Calculated properties

| Crystal | System | Functional | Remark | Infrared intensity (per cell, field normal to the surface) [km/mol] |
|---|---|---|---|---|
| hydroxylated (101) face of α-cristobalite SiO2 with 4.9 OH nm⁻² present as single silanols | band of the Si-O stretch of OH bonded to Si (mixed with the motion of the slab's own bonds; the higher in wavenumber of 2 such; 2 modes per cell) at the reacting site after the step Ru(chd)(CO)3 → Ru(chd)(CO)2* + CO (chd = 1,3-cyclohexadiene), 1.6 nm² per periodic cell | r²SCAN+rVV10 | not checked against measurements; the product may have lower forms | 77 |